compound & theory & remark & result \\
\hline
Br(ads) on Mo(110) & rev-vdW-DF2 & - & shortest Br–Mo bond length between adsorbate and surface 2.63 Å \\
HBr adsorbed on Mo/N-terminated β-Mo2N(001) & rev-vdW-DF2 & some starts fell apart, so it may be short-lived & shortest Br–Mo bond length between adsorbate and surface 2.73 Å; Br–H bond length in the adsorbate 1.47 Å \\